{"formula": "Rh2Pd3", "sg": "R-3m", "case": "(10-11) surface, 9.4 Å film", "xc": "r²SCAN", "density of states within about 0.2 eV of the Fermi level [states/eV per atom]": 1.575}
{"formula": "KAuS3 (potassium gold sulfide)", "sg": "C2/c, #15", "case": "(001) facet, d_slab = 3.4 Å", "xc": "HISS", "theoretical smallest direct gap [eV]": 3.717}
{"formula": "chalcopyrite silver thiogallate", "case": "Zn_Ag defect, Zn doping level: 12.5%", "xc": "HSE", "theoretical widest gap near the Fermi level [eV]": 1.969, "theoretical gap between filled and empty levels [eV]": 0.000, "lab value": "undoped AgGaS2 (chalcopyrite, I-42d): band gap 2.68 eV"}
{"formula": "pseudobrookite Sc2TiO5", "xc": "GGA-PBEsol", "electron effective mass [m_e]": 2.97}
{"formula": "A15 V3Sb", "case": "Sn_Sb defect, 1 out of 8", "xc": "optB88-vdW", "remark": "doubtful: it includes the strain energy of another functional's geometry", "substitution energy [eV]": 0.6}
{"formula": "SrCu2O3 (strontium copper oxide)", "sg": "Cmmm, #65", "xc": "BLYP", "density of states within about 0.4 eV of the Fermi level [states/eV per atom]": 0.340}
{"formula": "ordered SnS1.5Se0.5", "sg": "P3m1, #156", "case": "neutral Kr_i defect, 24 atoms per supercell, pure elements as reference", "xc": "SevenNet-l3i5+D3(BJ) (machine-learned potential)", "formation energy [eV]": 3.1}
{"formula": "La6Ru6ZnCd2", "sg": "Immm", "xc": "BEEF-vdW", "remark": "doubtful: it includes the strain energy of another functional's geometry", "energy of mixing from La2Ru2Zn and La2Ru2Cd in the Immm structure [meV/atom]": 4.191}
{"formula": "ScHfN2", "sg": "P4/mmm", "case": "(110) surface, 11.2 Å film", "xc": "optB86b-vdW", "work function [eV]": 2.3}
{"formula": "PdSeS", "sg": "P213", "xc": "MACE-MPA-0 (machine-learned potential)", "elastic Debye temperature [K]": 235.8}
{"formula": "Ag-Cu-In compound Ag2Cu3In", "sg": "P3m1, #156", "case": "Ni_Ag defect (site 3 of 4), 1 out of 16", "xc": "GGA-PBEsol", "remark": "doubtful", "substitution energy [eV]": 0.5}
{"formula": "Ca-Mg-Al compound Ca3Mg2Al", "sg": "P4/mmm, #123", "case": "(110) facet, d_slab = 8.1 Å", "xc": "mTASK", "theoretical band gap [eV]": 0.0}
{"formula": "Ta-Cr-Ru compound Ta6CrRu", "sg": "I4/mmm, #139", "xc": "GGA-PBEsol", "remark": "without LO-TO splitting", "highest zone-center phonon [cm-1]": 261}
{"formula": "Fe-Pd-Bi compound Fe2Pd9Bi", "sg": "P4/mmm, #123", "case": "Co_Pd defect (site 4 of 4), 1 out of 18", "xc": "r²SCAN", "lattice constant a [Å]": 3.940, "lattice constant c [Å]": 11.77, "mean distance from the doped site to its 12 nearest neighbours [Å]": 2.776, "change in volume per atom [%]": -0.809}
{"formula": "Pb7S2Se5", "sg": "C2/m", "xc": "HSE", "theoretical widest gap near the Fermi level [eV]": 0.779, "theoretical gap between filled and empty levels [eV]": 0.779}
{"formula": "Au3AgCu2", "sg": "P4/mmm", "case": "(110) surface, 8.0 Å film", "xc": "r2SCAN+SOC", "work function [eV]": 4.9}
{"formula": "Ba3O2 (barium oxide)", "sg": "I41md, #109", "case": "(110) facet, d_slab = 10.9 Å", "xc": "TM", "density of states within about 0.2 eV of the Fermi level [states/eV per atom]": 0.549}
{"formula": "Mg-Cd-Sc-In compound MgCd2Sc6In3", "sg": "C2/m, #12", "xc": "DFT-LDA", "remark": "doubtful: it includes the strain energy of another functional's geometry", "formation energy [eV/atom]": -0.4}
{"formula": "HfPdCuGa", "sg": "F-43m", "xc": "DFT-LDA", "density of states within about 0.2 eV of the Fermi level [states/eV per atom]": 0.361, "mean Fermi velocity [10⁵ m/s]": 5.233}
{"formula": "O6 Sb1 Sr2 Y1", "sg": "R-3, #148", "xc": "optB88-vdW", "theoretical widest gap near the Fermi level [eV]": 4.016, "theoretical gap between filled and empty levels [eV]": 4.016}
{"formula": "La-Pd-Ga compound La5Pd2Ga", "sg": "Fmmm, #69", "case": "neutral Ga_i defect, 32 atoms per supercell, pure elements as reference", "xc": "GGA-PBEsol", "formation energy [eV]": -0.3}
{"formula": "Rh-Sn compound Rh3Sn", "sg": "I4/mmm, #139", "case": "(100) facet, d_slab = 7.9 Å", "xc": "SevenNet-l3i5 (machine-learned potential)", "surface energy [J/m2]": 1.5}
{"formula": "MgZr2Mo", "sg": "P4/mmm", "case": "neutral H interstitial, 32-atom cell", "xc": "r2SCAN+SOC", "density of states within about 0.4 eV of the Fermi level [states/eV per atom]": 0.833}
{"formula": "1T-Li2NiO2", "case": "(0001) facet, d_slab = 14.8 Å", "xc": "LDA+U+SOC", "electron affinity [eV]": 1.2}